Simulation summary

Within r²SCAN+rVV10, the reaction Si-O + HF → Si-F + H-O of one molecule with one Si-O bond in Zn2SiO4 (amorphous) (at one 1.63 Å bond picked as typical, with the attacked Si bonded to 4 O, and the leaving O to 1 Si and 2 Zn at angles of 122° and 129° to the bond) (remark: barely checked against measurements; a learned potential made the glass; other bonds change too; probably about 0.2 eV too low, to judge by coupled cluster on molecules; the search is unsure in glasses with a metal; the molecule is no longer intact at the start; a higher saddle may lie on the way) is found to have an activation energy relative to the molecule's lowest-energy state next to the bond of 0.10 eV.
The reaction GeCl4(g) → GeCl3* + Cl* (dissociative adsorption) at two bonded surface atoms (bare Ge and bare Ge) on H/Ge(110) surface, H-covered everywhere but the reaction site (1.36 nm² cell) was studied in transition-state theory on r²SCAN+rVV10 (remark: this method missed its lab check on barriers), where its log₁₀ of the rate of crossing the barrier from the gas, per free site, in s⁻¹, at p = 1 Torr and T = 300 °C equals 1.8, its log₁₀ of the rate of crossing the barrier from the gas, per free site, in s⁻¹, at p = 1 Torr and T = 400 °C equals 1.7, its log₁₀ of the rate of crossing the barrier from the gas, per free site, in s⁻¹, at p = 1 Torr and T = 500 °C equals 1.7, its log10(k/s⁻¹) from the adsorbed state at 300 °C equals 9.9, its log10(k/s⁻¹) from the adsorbed state at 400 °C equals 10.2 and its log10(k/s⁻¹) from the adsorbed state at 500 °C equals 10.5.
a cobalt film strained to the in-plane lattice constant of bare cubic TaN(100) was studied in DFT-PBEsol (remark: the same calculation in r2SCAN+rVV10 missed its lab check on wetting; a layer relaxed to another structure in this method; a soft, vacancy-free slab, unlike the real crystal; the slab's layers can slide, which moves energies by 0.2 eV), where its film growth energy per atom for monolayer 3, referenced to the relaxed bulk metal equals 0.18 eV.
Within rev-vdW-DF2, Ru(Me-amd)2(CO)2 adsorbed on Ru(10-15) (Me-amd: N,N'-dimethylacetamidinate) (remark: this method missed its lab check; some starts fell apart, so it may be short-lived) is found to have a chemisorption or physisorption energy (negative if bound) of -5.67 eV and an E_form (ref. Ru(s), CH4(g), NH3(g), H2O(g), H2(g)) of 7.48 eV.
Within r²SCAN + T-matrix and Boltzmann transport, the Ta_{Zn} defect in ZnInGaO4 (indium gallium zinc oxide) (R3m) (ordered model, charge +3, no free-carrier scattering, averaged over directions) (remark: this method missed its lab check on dopants that give free carriers; the defect's scattering is probably a little low; the real, disordered material conducts heat much less well) is found to have a concentration of defects at which the phonon thermal conductivity at room temperature falls by 10% of 1.4e+19 per cm³ and a concentration of defects at which the phonon thermal conductivity at room temperature falls by 50% of 2.9e+20 per cm³.
Within r²SCAN+rVV10, bis(tert-butylimido)bis(dimethylamido)molybdenum adsorbed on a full inhibitor layer of acetic acid (bound by AcOH → C2H3O2* + ½ H2; 5.6 per nm²), less one molecule per cell, on bare TiN(100) (1.78 nm² cell) (remark: not checked against measurements) is found to have a molecular E_ads, negative for exothermic adsorption of -1.14 eV.
the reaction [Cd(H2O)7]²⁺ + C6H4N3⁻ ⇌ [Cd(C6H4N3)(H2O)5]⁺ + 2 H2O in aqueous solution (ligand, in any protonation state: benzotriazole) was studied in r²SCAN-D4/SMD//B3LYP-D4 with no outer waters (remark: the same calculation in ωB97M-V/SMD missed its lab check; the method's mean absolute error on like measurements is 8.8 log units), where its log10 of the association constant at 25 °C equals 7.8.
Within transition-state theory on optB88-vdW//r²SCAN+rVV10, the reaction Si2Cl6 → Si2Cl5* + Cl* on bare Cu(111) (0.88 nm² cell, gas at 10 Pa) (remark: r2SCAN+rVV10 missed its lab check on sticking probabilities; a lower, reacted state exists) is found to have a log10 of the net rate per site in s⁻¹ at 150 °C, ignoring competing reactions of -2.7, a log10 of the net rate per site in s⁻¹ at 250 °C, ignoring competing reactions of -2.2, a log10 of the net rate per site in s⁻¹ at 350 °C, ignoring competing reactions of -2.0 and a log10 of the net rate per site in s⁻¹ at 450 °C, ignoring competing reactions of -2.8.
A surface O atom (bonded to 3 Al; 2.8 Å below the surface's top heavy atom; one of 14 alike) of chlorinated α-Al2O3(0001), with 5.1 terminal Cl and 5.1 bridging OH per nm² was studied in r²SCAN ΔSCF on r²SCAN+rVV10 geometries (remark: its lab check passed, but had no case like this), where its O 1s core-electron binding energy (CEBE) relative to vacuum after calibration to a single measured line equals 537.76 eV, its O 1s core-level shift with respect to the substrate line equals -0.36 eV, its initial-state O 1s chemical shift referenced to the substrate signal equals -0.57 eV and its core-hole screening contribution to the O 1s BE shift relative to the substrate signal equals 0.21 eV.
Within r²SCAN+rVV10, anatase TiO2 with 2 Ti replaced by Ce in a supercell of 8 formula units (one quasi-random cell, stress-free, space group P-1, the ideal anatase cell's axes a ≤ b) (remark: not checked against measurements; the anatase cell is partly reconstructed) is found to have a cell parameter a of 3.725 angstrom, a cell length b of 3.845 angstrom, a c-axis lattice constant of 10.607 angstrom, a V per formula unit of 37.32 Å³ and a maximum deviation of the cell angles from 90° of 10.3 °.
Within optB88-vdW//rev-vdW-DF2, the reaction SiF2I2* → SiFI2* + F* on Si-terminated IrSi(011) (axes b < a < c) (remark: not checked against measurements) is found to have a reaction energy relative to isolated adsorbed species, without coadsorbate interactions of -1.57 eV.
Within r²SCAN+rVV10, a Pca2_1 HfO2 (001) slab in vacuum (6 cation layers) (polar axis c, with 2 H2O taken up on each face per 26 Å² cell, faces named by its polarization as cut) (remark: not checked against measurements; the film left that phase as it relaxed, and what it became depends on the search; sensitive to the arrangement of H; the k-mesh can miss a band edge) is found to have an ionization energy at the positive polar face of 7.04 eV, an IE of the P⁻ face of 7.04 eV, an electron affinity (positive polarization face) of 2.39 eV, an EA (negative polar face) of 2.38 eV and a computed electronic band gap (counting any surface states) of 4.65 eV.